DFT results

Within HSE06+D3(BJ), a sheet of PdNb2S4Se2 (C2/m) (1 layer) (remark: doubtful) is found to have a work function of 5.45 eV. An arsenic-on-phosphorus substitution (As_P) in a sheet of germanium phosphide (GeP) (substituted fraction x = 1/18) was studied in SCAN (remark: doubtful: it includes the strain energy of another functional's geometry), where its substitution energy equals -0.04 eV.